We ran r2SCAN, static, by perturbation theory on H2Si2O3 (P6mm) and found that its powder-averaged static SHG coefficient is 0.63 pm/V and its maximum co-polarised NLO coefficient d in the static limit is 0.80 pm/V. When K2MoO6Ti (R3m) is calculated with r2SCAN, static, by perturbation theory, the powder-averaged static SHG coefficient is 24.21 pm/V and the maximum co-polarised NLO coefficient d in the static limit is 32.14 pm/V. We ran r2SCAN, static, by perturbation theory on RbTl2(IO3)2I (Cm) and found that its powder-averaged static SHG coefficient is 5.81 pm/V and its maximum co-polarised NLO coefficient d in the static limit is 9.49 pm/V. We ran r2SCAN, static, by perturbation theory on ZnV2O6 (zinc metavanadate) (R3) and found that its powder-averaged static SHG coefficient is 24.28 pm/V and its maximum co-polarised NLO coefficient d in the static limit is 33.98 pm/V. We ran r2SCAN, static, by perturbation theory on Be3O4Sr (P-62c) and found that its powder-averaged static SHG coefficient is 0.55 pm/V and its maximum co-polarised NLO coefficient d in the static limit is 0.79 pm/V. When BiRbSTe (R3m) is calculated with r2SCAN, static, by perturbation theory, the powder-averaged static SHG coefficient is 36.81 pm/V and the maximum co-polarised NLO coefficient d in the static limit is 53.77 pm/V. When O3SbSc (R3m) is calculated with r2SCAN, static, by perturbation theory, the powder-averaged static SHG coefficient is 5.29 pm/V and the maximum co-polarised NLO coefficient d in the static limit is 6.97 pm/V. When Tl2BeF4 (thallium tetrafluoroberyllate) (P3) is calculated with r2SCAN, static, by perturbation theory, the powder-averaged static SHG coefficient is 1.50 pm/V and the maximum co-polarised NLO coefficient d in the static limit is 2.12 pm/V. We ran r2SCAN, static, by perturbation theory on NaIO3·H2O (P1) and found that its powder-averaged static SHG coefficient is 7.23 pm/V and its maximum co-polarised NLO coefficient d in the static limit is 13.69 pm/V. When Ga4GeS4 (I-4) is calculated with r2SCAN, static, by perturbation theory, the powder-averaged static SHG coefficient is 27.31 pm/V and the maximum co-polarised NLO coefficient d in the static limit is 37.31 pm/V. When orthorhombic zinc silicon nitride (Pna2_1) is calculated with r2SCAN, static, by perturbation theory, the powder-averaged static SHG coefficient is 1.73 pm/V and the maximum co-polarised NLO coefficient d in the static limit is 2.48 pm/V. We ran r2SCAN, static, by perturbation theory on HNaO3PTl (C2) and found that its powder-averaged static SHG coefficient is 1.77 pm/V and its maximum co-polarised NLO coefficient d in the static limit is 3.45 pm/V. When Cs2PoSe3 (Cm) is calculated with r2SCAN, static, by perturbation theory, the powder-averaged static SHG coefficient is 61.65 pm/V and the maximum co-polarised NLO coefficient d in the static limit is 143.54 pm/V. We ran r2SCAN, static, by perturbation theory on FIO3Pb (Pca2_1) and found that its powder-averaged static SHG coefficient is 9.02 pm/V and its maximum co-polarised NLO coefficient d in the static limit is 14.39 pm/V. We ran r2SCAN, static, by perturbation theory on O6TiWZn (R3) and found that its powder-averaged static SHG coefficient is 20.97 pm/V and its maximum co-polarised NLO coefficient d in the static limit is 30.23 pm/V. When B2Ba3O12Ti3 (P-62m) is calculated with r2SCAN, static, by perturbation theory, the powder-averaged static SHG coefficient is 1.46 pm/V and the maximum co-polarised NLO coefficient d in the static limit is 2.12 pm/V. When cadmium thiogallate (CdGa2S4) is calculated with r2SCAN, static, by perturbation theory, the powder-averaged static SHG coefficient is 13.56 pm/V and the maximum co-polarised NLO coefficient d in the static limit is 18.52 pm/V. When O4SbTa (Cc) is calculated with r2SCAN, static, by perturbation theory, the powder-averaged static SHG coefficient is 6.94 pm/V and the maximum co-polarised NLO coefficient d in the static limit is 16.36 pm/V. We ran r2SCAN, static, by perturbation theory on K2LiO4V (I-4) and found that its powder-averaged static SHG coefficient is 2.58 pm/V and its maximum co-polarised NLO coefficient d in the static limit is 3.52 pm/V. We ran r2SCAN, static, by perturbation theory on PbB2O3F2 (P31m) and found that its powder-averaged static SHG coefficient is 1.75 pm/V and its maximum co-polarised NLO coefficient d in the static limit is 2.14 pm/V. We ran r2SCAN, static, by perturbation theory on GaLiSe4Sn (I-4) and found that its powder-averaged static SHG coefficient is 35.26 pm/V and its maximum co-polarised NLO coefficient d in the static limit is 48.17 pm/V. We ran r2SCAN, static, by perturbation theory on CsOTl (P3m1) and found that its powder-averaged static SHG coefficient is 8.33 pm/V and its maximum co-polarised NLO coefficient d in the static limit is 12.45 pm/V. When As4InLiSi2 (I-4) is calculated with r2SCAN, static, by perturbation theory, the powder-averaged static SHG coefficient is 79.01 pm/V and the maximum co-polarised NLO coefficient d in the static limit is 107.95 pm/V. We ran r2SCAN, static, by perturbation theory on SbBO4 (I-4) and found that its powder-averaged static SHG coefficient is 6.42 pm/V and its maximum co-polarised NLO coefficient d in the static limit is 8.77 pm/V.